Calculated properties

At the HSE06 level, C$_{\mathrm{Si}}$–Co$_{\mathrm{i}}$ in c-Si (charge 0, spin 1/2, about C2v symmetry, nucleus: Si with 4 Si at 2.35 to 2.36 Å, 4.56 Å from the atom with the most spin, mean of 4 alike) (remark: the isotropic part lacks core polarization) shows an isotropic ²⁹Si hyperfine coupling a of -11.2 MHz and an axial ²⁹Si hyperfine coupling b (A∥ = a + 2b) of -1.24 MHz.

According to HSE06, F on C's site next to P on Si's site in 4H-SiC (P63mc) (4H polytype, charge +1, spin 1/2, on the hexagonal site of Si and the quasi-cubic site of C, about C1 symmetry, nucleus: Si with 4 C at 1.88 to 1.91 Å, 3.09 Å from the atom with the most spin) (remark: the isotropic part lacks core polarization) has an isotropic ²⁹Si hyperfine coupling a of -20.4 MHz and an axial ²⁹Si hyperfine coupling b (A∥ = a + 2b) of -2.29 MHz.

According to DD-PBE0 on HSE06 geometries, B$_{\mathrm{Si}}$–F$_{\mathrm{i}}$ in α-quartz SiO$_{2}$ (P3$_{2}$21) (charge -1, spin 1/2, about C1 symmetry, nucleus: Si with 1 F at 1.64 Å and 4 O at 1.64 to 1.85 Å, 1.66 Å from the atom with the most spin) (remark: the isotropic part lacks core polarization) has an isotropic ²⁹Si hyperfine coupling a of 70.4 MHz and an axial ²⁹Si hyperfine coupling b (A∥ = a + 2b) of -2.50 MHz.

At the DD-PBE0 on HSE06 geometries level, the point defect As$_{\mathrm{Si}}$ in beta-Si$_{3}$N$_{4}$ (charge -2, spin 1/2, about C1 symmetry, nucleus: Si with 4 N at 1.70 to 1.76 Å, 2.91 Å from the atom with the most spin) (remark: this charge is never the stable one; the isotropic part lacks core polarization) shows an isotropic ²⁹Si hyperfine coupling a of -18.0 MHz and an axial ²⁹Si hyperfine coupling b (A∥ = a + 2b) of -1.19 MHz.

At the r2SCAN on HSE06 geometries level, the point defect Fe$_{\mathrm{Si}}$ in sinoite (Si$_{2}$N$_{2}$O) (charge -1, spin 5/2, about C1 symmetry, nucleus: Si with 1 O at 1.63 Å and 3 N at 1.67 to 1.74 Å, 2.99 Å from the atom with the most spin) (remark: the isotropic part lacks core polarization) shows an isotropic ²⁹Si hyperfine coupling a of -2.94 MHz and an axial ²⁹Si hyperfine coupling b (A∥ = a + 2b) of -0.51 MHz.